Simulation summary

At the DFT (r2SCAN) level, the Mg-Zn-In compound Mg₁₀ZnIn₆ [P3̄1m, No. 162] shows a real dielectric function ε1(633 nm) of -30 and an optical dielectric constant (imaginary part, 633 nm) of 19.
At the DFT (r2SCAN) level, the Sc-Ru-Cd compound Sc₃Ru₂Cd [P4/mmm, No. 123] shows a real dielectric function ε1(633 nm) of 2.3 and an optical dielectric constant (imaginary part, 633 nm) of 13.
According to DFT (r2SCAN), the Fe-Pd compound FePd₂ [Immm, No. 71] has a real dielectric function ε1(633 nm) of -5.4 and an optical dielectric constant (imaginary part, 633 nm) of 32.
At the DFT (r2SCAN) level, the Ba-Au-Zn-Ga compound BaAuZn₂Ga [I4mm, No. 107] shows a real dielectric function ε1(633 nm) of -7.6 and an optical dielectric constant (imaginary part, 633 nm) of 28.